DFT results

CdSnP2 [R3m], (11-20) surface, 8.5 Å film
functional: DFT (PBE)
electron affinity: 4.6 eV
observed: CdSnP2 (chalcopyrite, I-42d): electron affinity 4.41 eV